{"compound": "LiO6RuSr2", "space_group": "I4/m", "system": "(100) slab, t_film = 10.9 Å", "method": "r2SCAN+rVV10", "electronic DOS in a window of about ±0.2 eV centered on the Fermi energy [states/eV per atom]": 0.330, "spin polarisation near the Fermi level [%]": 99.98, "max. atomic spin moment m_s [Bohr magnetons]": 1.087}
{"compound": "Pt9ZnIn2", "space_group": "P4/mmm", "system": "Ga substituting for In, 1 in 4", "method": "HSE12s", "electronic DOS in a window of about ±0.4 eV centered on the Fermi energy [states/eV per atom]": 0.551}
{"compound": "BGaN2", "space_group": "P3m1", "system": "(11-20) slab, t_film = 8.6 Å", "method": "AM05", "ionization potential (IP) [eV]": 5.1}
{"compound": "FePd6Zn5", "space_group": "C2/m", "system": "(100) slab, t_film = 19.6 Å", "method": "DFT (r2SCAN)", "surface energy per unit area [J m⁻²]": 1.3}
{"compound": "HfPt2", "space_group": "I4/mmm", "method": "PET-OMAD-S (machine-learned potential)", "incompressibility [GPa]": 203}
{"compound": "beta-O7Si2Y2", "system": "Ag_Y, 1 out of 6", "method": "DFT-PBEsol", "substitution energy [eV]": 11.0}
{"compound": "InMg2Ru", "space_group": "P6_3/mmc", "method": "DFT (LDA)", "electronic DOS in a window of about ±0.4 eV centered on the Fermi energy [states/eV per atom]": 0.537}
{"compound": "InLaPd6", "space_group": "P4/mmm", "system": "neutral Vac_Pd (next to 2 In, 2 La and 8 Pd), 32 atoms per supercell", "method": "SCAN+rVV10", "calculated energy gap between occupied and unoccupied states [eV]": 0.000}
{"compound": "Cd2Hg2ZnTe5", "space_group": "I-4m2", "system": "(100) surface, 9.1 Å film", "method": "r2SCAN+D3(BJ)-ATM", "remark": "doubtful: it includes the strain energy of another functional's geometry", "surface energy per unit area [J m⁻²]": 0.3}
{"compound": "Mo2S8TaTi", "space_group": "P-6m2", "system": "neutral Vac_Mo, 36-site supercell, all Δμ = 0 relative to the elemental phases", "method": "r2SCAN+rVV10", "remark": "doubtful", "ΔE_f [eV]": 6.3}
{"compound": "Sn4GeS4Se6", "space_group": "Cm", "method": "PET-MAD-S 1.6+D3(BJ) (machine-learned potential)", "minimum optical phonon frequency ω_min at the Γ point (imaginary modes negative) [1/cm]": 39.45}
{"compound": "Ba2GaGePt6", "space_group": "R-3m", "system": "K_Ba, 1 out of 6", "method": "r2SCAN+SOC", "remark": "doubtful: it includes the strain energy of another functional's geometry", "substitution energy [eV]": 1.8}
{"compound": "BFe2SiY", "space_group": "I4mm", "method": "BEEF-vdW", "electronic DOS in a window of about ±0.4 eV centered on the Fermi energy [states/eV per atom]": 0.737, "spin polarisation near the Fermi level [%]": -29.56, "max. atomic spin moment m_s [Bohr magnetons]": 1.716}
{"compound": "Br4Cs2I2Sn", "space_group": "I4/mmm", "method": "PET-OMat-S+D3(BJ) (machine-learned potential)", "remark": "without LO-TO splitting", "highest phonon wavenumber at q = 0 (without LO–TO splitting) [1/cm]": 192}
{"compound": "Mg2RhZr", "space_group": "I4/mmm", "system": "(100) slab, t_film = 4.3 Å", "method": "HISS", "calculated VBM–CBM gap [eV]": 0.0}
{"compound": "O4SnZr", "space_group": "I4_1md", "method": "DFT-PBEsol", "average volume per atom [Å3/atom]": 13}
{"compound": "AlGaSe3", "space_group": "Cc", "method": "PET-MAD-S 1.6 (machine-learned potential)", "incompressibility [GPa]": 29}
{"compound": "GeNbTi", "space_group": "P4/nmm", "method": "PET-OMat-S (machine-learned potential)", "minimum optical phonon frequency ω_min at the Γ point (imaginary modes negative) [1/cm]": 94.32}
{"compound": "CuRu2Sc3", "space_group": "P4/mmm", "method": "DFT (r2SCAN)", "electronic DOS in a window of about ±0.2 eV centered on the Fermi energy [states/eV per atom]": 0.562}
{"compound": "In2PSb", "space_group": "Amm2", "system": "(110) slab, t_film = 6.4 Å", "method": "DFT (LDA)", "work function [eV]": 4.4}
{"compound": "orthorhombic CdP2", "method": "r2SCAN-L", "calculated largest gap near E_F [eV]": 1.540, "calculated energy gap between occupied and unoccupied states [eV]": 1.540, "measured": "CdP2 (phase not stated): band gap 1.93 eV (approximate)"}
{"compound": "PtRh3", "space_group": "P6_3/mmc", "system": "(0001) slab, t_film = 6.6 Å", "method": "DFT (r2SCAN)", "work function [eV]": 5.4}
{"compound": "CGa2Mo2", "space_group": "P6_3/mmc", "system": "O_C, x_O = 12.5%", "method": "GAM", "electronic DOS in a window of about ±0.4 eV centered on the Fermi energy [states/eV per atom]": 0.416}
{"compound": "Al2CLaMn2", "space_group": "P4/mmm", "system": "neutral Vac_Al, 24-site supercell, all Δμ = 0 relative to the elemental phases", "method": "r2SCAN+rVV10", "ΔE_f [eV]": 1.5}
{"compound": "Pd7Cu3", "space_group": "C2/m", "system": "neutral Cu vacancy (next to 2 Cu and 10 Pd), 30-atom cell", "method": "hybrid DFT (HSE06)", "electronic DOS in a window of about ±0.4 eV centered on the Fermi energy [states/eV per atom]": 0.629}
{"compound": "HfZrPtSe6", "space_group": "P3m1", "system": "neutral Pt-on-Se antisite (site 5 of 6), 36-atom cell, from the pure elements", "method": "optB88-vdW", "remark": "doubtful: it includes the strain energy of another functional's geometry", "ΔE_f [eV]": 1.6}
{"compound": "In6O12Re", "space_group": "R-3", "system": "neutral Cu_i, 38 atoms per supercell", "method": "r2SCAN+rVV10", "M_tot per cell [Bohr magnetons]": 3, "max. atomic spin moment m_s [Bohr magnetons]": 1.673}
{"compound": "Cd2Hg4S3Se3", "space_group": "P1", "method": "BLYP+D3", "remark": "doubtful: it includes the strain energy of another functional's geometry", "E_form [eV per atom]": -0.5}
{"compound": "Pb7S6Se", "space_group": "R-3", "system": "neutral Pb vacancy (next to 6 S), 28-atom cell, from the pure elements", "method": "PET-MAD-S 1.6 (machine-learned potential)", "ΔE_f [eV]": 1.9}
{"compound": "NiO6PtSr2", "space_group": "R-3", "system": "(11-20) slab, t_film = 8.3 Å", "method": "PET-OMAD-S (machine-learned potential)", "surface energy per unit area [J m⁻²]": 1.0}
{"compound": "C7Hf3Nb3Ti", "space_group": "Cm", "system": "neutral Vac_Nb (site 2 of 3), 42-site supercell, all Δμ = 0 relative to the elemental phases", "method": "DFT-PBEsol", "ΔE_f [eV]": 6.6}
{"compound": "ZrMo2O8", "space_group": "C2/c", "system": "Ta substituting for Mo, 1 in 8", "method": "hybrid DFT (HSE06)", "remark": "doubtful", "calculated largest gap near E_F [eV]": 2.834}